Computed values

## beta-silicon nitride, C substituting for Si next to Ge substituting for Si, charge state 0
r²SCAN results
remark: such values missed their lab check
ΔE$_{B}$(N 1s) w.r.t. perfect bulk (initial-state approx., 1 atom, 0.9 Å from defect center): 0.89 eV
ΔE$_{B}$(N 1s) w.r.t. perfect bulk (initial-state approx., 1 atom, 1.8 Å from defect center): 0.79 eV
initial-state N 1s core-level shift (CLS) in binding energy vs. pristine bulk, mean over 2 atoms 2.5 Å from the defect centre: 0.07 eV
ΔE$_{B}$(Si 2p) w.r.t. perfect bulk (initial-state approx., 1 atom, 2.6 Å from defect center): 0.08 eV
initial-state N 1s core-level shift (CLS) in binding energy vs. pristine bulk, mean over 2 atoms 2.6 Å from the defect centre: 0.70 eV
initial-state Si 2p core-level shift (CLS) in binding energy vs. pristine bulk, mean over 2 atoms 3.0 Å from the defect centre: 0.14 eV